Simulation summary

homogeneous gas-phase protolytic reaction between Pt(CH<sub>2</sub>CHCH<sub>2</sub>)<sub>2</sub> and CH<sub>3</sub>OH producing Pt(CH<sub>2</sub>CHCH<sub>2</sub>)(CH<sub>3</sub>O) and CH<sub>3</sub>CHCH<sub>2</sub> / ωB97X-D3(BJ) / change in entropy from reactants to products at 298 K and 1 bar: 43.7 J/(mol K) / zero-point energy correction to the reaction enthalpy: -1.7 kJ/mol
gas-phase silylation Ru(C2H5)Cp(CO)2 + SiHCl3 → Ru(SiCl3)Cp(CO)2 + C2H6 / ωB97X-D3(BJ) / change in entropy from reactants to products at 298 K and 1 bar: -26.7 J/(mol K) / zero-point energy correction to the reaction enthalpy: 4.5 kJ/mol
vapor-phase conversion of WCl<sub>6</sub> to W(N(CH<sub>3</sub>)<sub>2</sub>)Cl<sub>5</sub> by ligand exchange with SiH<sub>3</sub>N(CH<sub>3</sub>)<sub>2</sub> (byproduct SiH<sub>3</sub>Cl) / ωB97X-D3(BJ) / change in entropy from reactants to products at 298 K and 1 bar: 13.3 J/(mol K) / zero-point energy correction to the reaction enthalpy: 0.7 kJ/mol
TaBr<sub>5</sub> + Al(C<sub>2</sub>H<sub>5</sub>)<sub>3</sub> → Ta(C<sub>2</sub>H<sub>5</sub>)Br<sub>4</sub> + Al(C<sub>2</sub>H<sub>5</sub>)<sub>2</sub>Br (gas-phase ligand exchange) / ωB97X-D3(BJ) / change in entropy from reactants to products at 298 K and 1 bar: 9.9 J/(mol K) / zero-point energy correction to the reaction enthalpy: 4.0 kJ/mol
gas-phase reaction WCl5 + cyclo[OSiH2OSiH2OSiH2] → W(OSiH2OSiH2OSiH2Cl)Cl4, second reactant: a molecular model of a siloxane ring of three Si; surface modeled: silica / ωB97X-D3(BJ) (remark: the new group bends back onto the metal, which a surface may not allow; the bond is only partly broken in the product) / change in entropy from reactants to products at 298 K and 1 bar: -167.1 J/(mol K) / zero-point energy correction to the reaction enthalpy: 4.0 kJ/mol
gas-phase reaction HfCp2Cl2 + HOSiH2OSiH2OH → Hf(OSiH2OSiH2OH)Cp2Cl + HCl, second reactant: a molecular model of a pair of neighbouring silanols; surface modeled: silica / ωB97X-D3(BJ) / change in entropy from reactants to products at 298 K and 1 bar: -51.5 J/(mol K) / zero-point energy correction to the reaction enthalpy: -9.1 kJ/mol
homogeneous gas-phase protolytic reaction between SiCl(CH<sub>3</sub>)<sub>3</sub> and HCOOH producing Si(CH<sub>3</sub>)<sub>3</sub>(OCHO) and HCl / ωB97X-D3(BJ) / change in entropy from reactants to products at 298 K and 1 bar: -14.7 J/(mol K) / zero-point energy correction to the reaction enthalpy: -11.0 kJ/mol
the gas-phase oxidative addition Pt(CH3)2(CO) + NH3 → PtH(CH3)2(NH2)(CO) / ωB97X-D3(BJ) (remark: a species has a lower, rearranged form) / change in entropy from reactants to products at 298 K and 1 bar: -154.6 J/(mol K) / zero-point energy correction to the reaction enthalpy: 6.6 kJ/mol
protolytic ligand substitution of WF<sub>6</sub>(g) with (CH<sub>3</sub>)<sub>3</sub>CNH<sub>2</sub>(g) that produces W((CH<sub>3</sub>)<sub>3</sub>CNH)F<sub>5</sub>(g) and releases HF(g) / ωB97X-D3(BJ) / change in entropy from reactants to products at 298 K and 1 bar: -11.9 J/(mol K) / zero-point energy correction to the reaction enthalpy: -8.2 kJ/mol
vapor-phase abstraction reaction of Ga(C<sub>2</sub>H<sub>5</sub>)<sub>3</sub> with hydrogen atoms producing Ga(C<sub>2</sub>H<sub>4</sub>)(C<sub>2</sub>H<sub>5</sub>)<sub>2</sub> and H<sub>2</sub> / ωB97X-D3(BJ) / change in entropy from reactants to products at 298 K and 1 bar: 13.8 J/(mol K) / zero-point energy correction to the reaction enthalpy: -5.2 kJ/mol
ScBr<sub>3</sub> + Si<sub>2</sub>H<sub>6</sub> → ScHBr<sub>2</sub> + SiH<sub>3</sub>SiH<sub>2</sub>Br (gas-phase ligand exchange) / ωB97X-D3(BJ) / change in entropy from reactants to products at 298 K and 1 bar: 30.0 J/(mol K) / zero-point energy correction to the reaction enthalpy: -4.9 kJ/mol
gas-phase abstraction Ru(chd)(CO)3 + Cl → Ru(cyclo[CH2CHCHCHCHCH])(CO)3 + HCl, chd: 1,3-cyclohexadiene / ωB97X-D3(BJ) / change in entropy from reactants to products at 298 K and 1 bar: 43.3 J/(mol K) / zero-point energy correction to the reaction enthalpy: -19.4 kJ/mol
gas-phase reaction MoOCl4 + B(OH)(OSiH3)2 → MoO(OB(OSiH3)2)Cl3 + HCl, second reactant: a molecular model of boron's hydroxyl; surface modeled: silica / ωB97X-D3(BJ) / change in entropy from reactants to products at 298 K and 1 bar: -28.8 J/(mol K) / zero-point energy correction to the reaction enthalpy: -12.5 kJ/mol
gas-phase insertion pathway from NbCl<sub>5</sub> + SiF<sub>2</sub> to Nb(SiClF<sub>2</sub>)Cl<sub>4</sub> / ωB97X-D3(BJ) / change in entropy from reactants to products at 298 K and 1 bar: -162.3 J/(mol K) / zero-point energy correction to the reaction enthalpy: 8.0 kJ/mol
the gas-phase protolysis Zn(CH3)2 + HI → Zn(CH3)I + CH4 / ωB97X-D3(BJ) / change in entropy from reactants to products at 298 K and 1 bar: -14.6 J/(mol K) / zero-point energy correction to the reaction enthalpy: 13.4 kJ/mol
the gas-phase silylation ZnCl2 + SiH2Cl2 → Zn(SiHCl2)Cl + HCl / ωB97X-D3(BJ) / change in entropy from reactants to products at 298 K and 1 bar: 5.5 J/(mol K) / zero-point energy correction to the reaction enthalpy: -5.5 kJ/mol